First-principles data

formula; symmetry; system; method; remark; electron affinity χ [eV]
LiTl2GaF6; P-3m1; (11-20) surface, 5.9 Å film; DFT (r2SCAN); -; 2.10
NiO4Ta; I41md, tetragonal; (110)-oriented surface, 11.6 Å film; DFT (r2SCAN); -; 7.13
S2SnSr; Pmn21, orthorhombic; (110)-oriented surface, 11.7 Å film; HSE12; -; 2.36
Na4TlI5; Immm; (010) surface, 9.9 Å film; MS-B86bl; -; 2.08
AlCOY; P63mc, hexagonal; (11-20)-oriented surface, 6.9 Å film; BEEF-vdW; -; 2.47
CaHfS3; Pnma; (100) surface, 7.0 Å film; DFT (r2SCAN); -; 3.85
AsIn4NP2; Cm, monoclinic; (010)-oriented surface, 10.1 Å film; r²SCAN+rVV10; -; 4.50
Hf3S4Se2; P31m, trigonal; atomically thin sheet, 4 layers; DFT (LDA); -; 5.38
Ag2GeHgSeTe3; Cm, monoclinic; (010)-oriented surface, 8.9 Å film; DFT (r2SCAN); -; 4.29
Zn5S2SeTe2; Cm; (010) surface, 4.0 Å film; GAM; -; 3.10
sodium cyanamide; C2/m, monoclinic; (010)-oriented surface, 9.9 Å film; HISS; -; 1.08
CBiO3; R-3m; sheet, 1 layer; HISS; -; 2.49
BeTe2Zn; P3m1, trigonal; (11-20)-oriented surface, 8.2 Å film; r²SCAN+rVV10; -; 3.13
In2Po5; C2/m, monoclinic; atomically thin sheet, 2 layers; rVV10; -; 4.39
ordered Mg0.25Zn0.75Te; -; (11-20) thin film, about 11 Å thick, with Se for the outermost Te; hybrid DFT (HSE06); -; 2.95
Sn2Ge3SeTe4; R3m; (11-20) surface, 6.5 Å film; r²SCAN+rVV10; doubtful: the cell's symmetry or starting geometry may have kept it from a lower structure; 4.26